Computed values

wurtzite GaN, As interstitial migration, charge state +3 by CCSD(T) embedded in RPA+ (remark: this method missed its lab check) => migration barrier in the (0 0 1) plane 1.15 eV
beta-Si3N4 (P63/m), interstitial O by r²SCAN => (+1/0) CTL above the VBM -0.55 eV
SrMg2Bi2 (P-3m1), Mg on Sr's site, in the growth that favours it most by r2SCAN+rVV10 with HSE06 band edges => E_form at the VBM (q = 0) 0.30 eV
L10 FePt (100) (P4/mmm, tetragonal), terminated by Fe over Pt by r²SCAN => work function Φ 3.90 eV